Calculated properties

With RPBE ΔSCF on r2SCAN+rVV10 geometries, we obtain for a surface Mo atom (bonded to 10 Mo, and to Hf of the adsorbate; level with the adsorbate-free surface's top heavy atom; one of 2 alike) beside intact adsorbed HfCp(NMe2)3 on bare Mo(110) (coverage 0.89 per nm²) (remark: its lab check passed, but had no case like this; partly dissociated, with a bond stretched by over 18%) a Mo 3d5/2 binding energy (referenced to the Fermi level, calibrated to one measured line) of 227.49 eV and a Mo 3d5/2 BE shift from the substrate signal of -0.40 eV. Calculations on nitrogen ingress at the Si/Ti-terminated (0001) face of Ti5Si3 (4.2 N/nm² adlayer (2/cell), weakest-bound atom, subsurface ≤ 2.15 Å deep → 2.15–4.3 Å deep, most stable site of each range, rest on the surface) with rev-vdW-DF2 + harmonic transition-state theory (remark: not checked against measurements) yield a base-10 logarithm of the rate constant in s⁻¹ at 200 °C of -15.8, a base-10 logarithm of the rate constant in s⁻¹ at 300 °C of -10.7 and a base-10 logarithm of the rate constant in s⁻¹ at 400 °C of -7.2.